Simulation summary

Within r2SCANh, ordered Mg0.125Zn1.875SiO4 [C2] is found to have a density of 4.59 g/cm³ and an E_hull (compound itself excluded from the hull) of 19 meV atom⁻¹.

Within HSE06, double perovskite MoZnSr2O6 [I4/m] is found to have a minimum vertical separation between the two lowest conduction bands near the CBM (HSE06, up to 5 eV) of 0.52 eV.

BiSr3Br3 [I4_132] was studied in HSE06, where its theoretical E_gap equals 2.0 eV.

ordered BeSe0.5S0.5 [P-4m2] was studied in r2SCAN, where its net spin moment equals 0.0 μB per atom.

The (100) surface of A15 IrNb3 was studied in RPBE, where its H adsorption energy (RPBE) equals -0.71 eV, its ΔE_OH* (RPBE) equals -1.666 eV and its energy of adsorption of H minus that of OH using the Hammer–Hansen–Nørskov revised PBE (RPBE) functional equals 0.96 eV.

Within r2SCAN, V2Cu3Sb4 [P63/mmc] (no spin) is found to have a density of 7.84 g/cm³, a cohesive energy (E_coh) of 3.54 eV per atom and a DOS at E_F of 0.494 per eV per atom.

Within r2SCAN, V8KO14 [Pmc2_1] (remark: the magnetic order is undecided) is found to have a net spin moment of 0.0 μB per atom.

Within r2SCAN+rVV10, a neutral vacant Te site in ordered Cd0.75Zn0.25Te [P-43m] is found to have a vacancy-induced Δμ_tot of 0.00 Bohr magnetons.

Sc8SbSi7O28 [Cm] was studied in r2SCAN0, where its density equals 3.68 g/cm³ and its E_hull (compound itself excluded from the hull) equals 64 meV atom⁻¹.

Within r2SCAN, CuYPbS3 [Pnma] is found to have a formation energy per atom of -1.3 eV per atom.

VTi2O4 [C2/m] was studied in r2SCAN+U, where its theoretical E_gap equals 0.0 eV.

Within r2SCAN+rVV10, the (10-1) surface of V2P4S13 [P-1] is found to have an ionization potential of 5.8 eV.